* MgHgS2 [Pna21], (100) surface, 14.2 Å film: vdW-DF2 (remark: doubtful: it includes the strain energy of another functional's geometry) surface formation energy 0.51 J/m²
* (110)-oriented cubic Co1 Ga2 Ru1 surface [Fm-3m], 8.3 Å film: GGA-PBEsol surface formation energy 1.96 J/m²
* (010)-oriented monoclinic Au2 Sn2 Sr1 surface [P2$_{1}$/m], 9.2 Å film: MS1 (remark: doubtful: it includes the strain energy of another functional's geometry) surface formation energy 0.70 J/m²
* Ni2Cu2Al3 [R3m], (11-20) surface, 5.4 Å film: HSE06 hybrid DFT (remark: doubtful: it includes the strain energy of another functional's geometry) surface formation energy 1.37 J/m²
* (100)-oriented tetragonal Ag4 Cl5 Na1 surface [I4/mmm], 7.7 Å film: GGA-PBEsol surface formation energy 0.33 J/m²
* (10-10)-oriented trigonal O8 Si1 Sr1 V2 surface [P-3], 9.2 Å film: HISS (remark: doubtful: it includes the strain energy of another functional's geometry) surface formation energy 0.72 J/m²
* (110)-oriented tetragonal Au2 Nb1 Zn3 surface [P4/mmm], 8.1 Å film: r2SCAN+SOC (remark: doubtful: it includes the strain energy of another functional's geometry) surface formation energy 1.37 J/m²
* (100)-oriented tetragonal Nb1 O4 Ru1 surface [P-42$_{1}$m], 9.6 Å film: r2SCAN+D3(BJ)-ATM surface formation energy 1.64 J/m²
* (110)-oriented tetragonal Al1 Pd5 Zn4 surface [P4/mmm], 8.8 Å film: r2SCAN+SOC (remark: doubtful: it includes the strain energy of another functional's geometry) surface formation energy 1.30 J/m²
* (0001)-oriented hexagonal Ni3 V1 surface [P6$_{3}$/mmc], 8.2 Å film: MACE-MPA-0 (machine-learned potential) surface formation energy 2.33 J/m²
* (001)-oriented orthorhombic Al2 Mo1 surface [Cmcm], 5.5 Å film: r2SCAN meta-GGA surface formation energy 2.41 J/m²
* (110)-oriented tetragonal As4 W5 surface [I4/m], 13.6 Å film: HISS (remark: doubtful: it includes the strain energy of another functional's geometry) surface formation energy 1.23 J/m²
* (100)-oriented orthorhombic Cu2 Si1 Te3 surface [Imm2], 6.3 Å film: r2SCAN+SOC (remark: doubtful: it includes the strain energy of another functional's geometry) surface formation energy 0.30 J/m²
* (010)-oriented alpha-Li$_{2}$IrO$_{3}$ surface [C2/m], 12.6 Å film: SevenNet-l3i5 (machine-learned potential) surface formation energy 1.76 J/m²
* (10-11)-oriented rhombohedral As2 Ba1 Li4 surface [R-3m], 11.4 Å film: rev-vdW-DF2 (remark: doubtful: it includes the strain energy of another functional's geometry) surface formation energy 0.60 J/m²
* MgPdAu6 [I4/mmm], (100) surface, 8.0 Å film: PET-OMAD-S (machine-learned potential) surface formation energy 1.33 J/m²